{"formula": "Mn2As2Se5S3", "sg": "P1", "xc": "rev-vdW-DF2", "average DOS within approximately ±0.4 eV of the Fermi level [states/eV per atom]": 0.369, "spin polarization ratio near the Fermi energy [%]": -3.49, "maximum local spin moment [Bohr magnetons]": 2.590, "ΔH_mix relative to MnAsSe4 (C2/m) and MnAsS4 (C2/m) [meV/atom]": 7.970}
{"formula": "Br1 I1 N2 Sr4", "sg": "R-3m", "case": "C dopant on a N site, substituted fraction x = 1/8", "xc": "HSEsol", "remark": "doubtful", "calculated largest Eg near the Fermi energy [eV]": 1.289}
{"formula": "Al3 As2 Ga1 P2", "sg": "I4/mmm", "xc": "GFN1-xTB (tight binding)", "Debye temperature from elastic constants [K]": 382.5}
{"formula": "In5NP3As", "sg": "Cm", "case": "(010) surface, 4.0 Å film", "xc": "PET-OMAD-S+D3(BJ) (machine-learned potential)", "surface energy [J m⁻²]": 0.79}